Computed values

| compound | symmetry | case | functional | remark | result |
|---|---|---|---|---|---|
| MgF2(110) slab | - | ligand transfer F* + SiCl3(CH3) → Cl* + SiFCl2(CH3), which hands Cl to a top Mg atom (originally bonded to 5 F), 1.58 nm² cell | transition-state theory on r2SCAN+rVV10 | this method missed its lab check on barriers | log10 of the reaction rate per free site (s⁻¹) from the gas at 1 Torr and 150 °C 0.7; log10 of the reaction rate per free site (s⁻¹) from the gas at 1 Torr and 250 °C 0.7; log10 of the reaction rate per free site (s⁻¹) from the gas at 1 Torr and 350 °C 0.7; log10 of the unimolecular rate constant in s⁻¹ at 150 °C, adsorbed state to transition state 1.9; log10 of the unimolecular rate constant in s⁻¹ at 250 °C, adsorbed state to transition state 3.8; log10 of the unimolecular rate constant in s⁻¹ at 350 °C, adsorbed state to transition state 5.1 |
| first-formed intermediate of the aqueous etch step in which H2O, with the help of NH3, breaks the Si-N bond of Si(NHSiH3)(OH)2-NHSiH3 (a cluster representing silicon nitride) | - | 3 further explicit waters, etchant at 1 mol/L, associative path; at this point: adduct | ωB97M-V/SMD//B3LYP-D4 | - | Si(central)–N(leaving) Wiberg index 0.68; central Si atomic charge (IAO) 1.77 e; IAO-derived partial atomic charge on the N being displaced -1.17 e |
| interstitial H in non-crystalline Sn-Zn oxide of metal ratio Sn:Zn = 1:2 | - | 154-atom sample no. 4, Fermi level at the conduction band minimum, against ½H2 | HSE06 (relaxed in HSE06) | a learned potential made the glass; not checked against measurements | minimum formation energy among the sites for charge +1 -1.06 eV; minimum E_form over sites (q = -1, non-hydride structures omitted at q = -1) 0.76 eV |
| bond-breaking step CH3NC(CH2)NCH2* → CH3NC(CH2)N* + CH2* on the Al/Cu-terminated (101) slab of θ-CuAl2 | - | - | r2SCAN+rVV10//rev-vdW-DF2 | not checked against measurements | reaction energy with each species adsorbed separately -0.31 eV |
| diamond cubic Si | Fd-3m | N on Si's site next to Se on Si's site, charge 0, spin 1/2, about C3v symmetry, nucleus: Si with 3 Si at 2.33 to 2.35 Å and 1 Se at 2.42 Å, with the most spin, mean of 3 alike | PBEsol on HSE06 geometries | the cell is far too small for this state; sensitive to the k-mesh; the isotropic part lacks core polarization | isotropic hyperfine constant a(²⁹Si) -9.01 MHz; anisotropic ²⁹Si hyperfine constant b (A∥ = a + 2b) -4.95 MHz |
| bimolecular gas-phase exchange SiHCl3 + GeH4 → SiH2Cl2 + GeH3Cl | - | - | ωB97M-V//ωB97X-D3(BJ) | not checked against measurements | ΔH of reaction at 298 K 29.3 kJ/mol; ΔrG(100 °C, 1 bar) 22.1 kJ/mol; ΔrG(200 °C, 1 bar) 20.1 kJ/mol; ΔrG(300 °C, 1 bar) 18.3 kJ/mol; ΔrG(400 °C, 1 bar) 16.4 kJ/mol |
| amorphous In-Ga-O with In:Ga = 3:1 | - | In atom (with a share of the trapped electrons; neighbours O at 2.08, 2.12, 2.17, 2.26 and 2.28 Å; nearest metal In at 2.71 Å; 2.68 Å from the defect) at interstitial H (charge -1; as a hydroxyl; nearest metals In at 2.4 Å, Ga at 2.6 Å, In at 2.6 Å, In at 2.7 Å and In at 2.8 Å) | HSE06 ΔSCF on r2SCAN geometries | not checked against measurements; a learned potential made the glass; it may ionize in a larger cell; metals trap two of the electrons, and in HSE06 such forms are almost never as stable as charge +1; without the cell's charged background, about 0.2 eV higher per unit of positive charge | In 3d core-level binding energy shift relative to the In average in the defect-free film -0.84 eV |
| reactant complex of the gas-phase reaction Hf(CH3)2Cp2 + Si(OH)(OSiH3)3 → Hf(CH3)2Cp(OH) + Si(OSiH3)3(cyclo[CHCHCHCHCH]) | - | singlet; second reactant: a molecular model of a lone silanol; surface modeled: silica | ωB97X-D3(BJ) | - | ΔS with respect to the free reactants at 298 K and 1 bar -201.9 J/(mol K); Hirshfeld partial charge summed over the first reactant's atoms 0.06 e |